Simulation summary

When osmium on the gallium site in wurtzite GaN (charge +2, spin 1/2, about Cs symmetry, nucleus: Os with 4 N at 1.88 to 1.96 Å, part of the defect and with the most spin) is calculated with r²SCAN on HSE06 geometries (remark: transition-metal guests' couplings missed their lab check; the orbital term is left out, and may be large; the isotropic part lacks core polarization; in a test radical the isotropic part was over 25% off the all-electron value), the axial ¹⁸⁹Os hyperfine coupling b (A∥ = a + 2b) is -59.1 MHz.
We ran DD-PBE0 on HSE06 geometries on osmium on the titanium site in rutile (TiO<sub>2</sub>) (charge +1, spin 3/2, about D2h symmetry, nucleus: Os with 6 O at 1.94 to 1.96 Å, part of the defect and with the most spin) (remark: transition-metal guests' couplings missed their lab check; the orbital term is left out, and may be large; the isotropic part lacks core polarization) and found that its axial ¹⁸⁹Os hyperfine coupling b (A∥ = a + 2b) is -2.01 MHz.
We ran DD-PBE0 on HSE06 geometries on Os on In's site in bixbyite In2O3 (space group Ia-3) (charge +2, spin 3/2, on the In site with 6 O at a mean 2.18 Å, about S6 symmetry, nucleus: Os with 6 O at 1.97 to 1.98 Å, part of the defect and with the most spin) (remark: transition-metal guests' couplings missed their lab check; the orbital term is left out, and may be large; the isotropic part lacks core polarization) and found that its axial ¹⁸⁹Os hyperfine coupling b (A∥ = a + 2b) is 2.91 MHz.
When osmium on the zirconium site in baddeleyite (ZrO<sub>2</sub>) (charge -1, spin 1/2, about C1 symmetry, nucleus: Os with 6 O at 2.01 to 2.21 Å, part of the defect and with the most spin) is calculated with DD-PBE0 on HSE06 geometries (remark: transition-metal guests' couplings missed their lab check; the orbital term is left out, and may be large; the isotropic part lacks core polarization), the axial ¹⁸⁹Os hyperfine coupling b (A∥ = a + 2b) is -70.4 MHz.
When osmium on the magnesium site in MgO (space group Fm-3m, #225) (charge +3, spin 3/2, about Oh symmetry, nucleus: Os with 6 O at 1.96 to 1.97 Å, part of the defect and with the most spin) is calculated with r²SCAN on HSE06 geometries (remark: transition-metal guests' couplings missed their lab check; the orbital term is left out, and may be large; the isotropic part lacks core polarization; in a test radical the isotropic part was over 25% off the all-electron value), the axial ¹⁸⁹Os hyperfine coupling b (A∥ = a + 2b) is 0.00 MHz.
We ran PBEsol on HSE06 geometries on osmium on the aluminum site in wurtzite AlN (space group P6<sub>3</sub>mc, #186) (charge -1, spin 1, about C3v symmetry, nucleus: Os with 4 N at 2.11 to 2.17 Å, part of the defect and with the most spin) (remark: transition-metal guests' couplings missed their lab check; the orbital term is left out, and may be large; the isotropic part lacks core polarization) and found that its axial ¹⁸⁹Os hyperfine coupling b (A∥ = a + 2b) is -76.0 MHz.